Computed values

## SrBi2Se4 (R-3m, rhombohedral)
r2SCAN+rVV10 results
exfoliation energy: 17.9 meV/Å²
exfoliation energy without the dispersion term: 3.9 meV/Å²

## PrRhI (P-3m1, trigonal)
r2SCAN+D4 results
exfoliation energy: 10.7 meV/Å²
exfoliation energy without the dispersion term: 2.67 meV/Å²

## PrIrI (P-3m1, trigonal)
r2SCAN+rVV10 results
exfoliation energy: 14.1 meV/Å²
exfoliation energy without the dispersion term: 1.9 meV/Å²

## TaNiTe2 (Pmna, orthorhombic)
r2SCAN+rVV10 results
exfoliation energy: 23.9 meV/Å²
exfoliation energy without the dispersion term: 6.21 meV/Å²

## ZrSe5 (Cmcm, orthorhombic)
r2SCAN+D4 results
exfoliation energy: 13.78 meV/Å²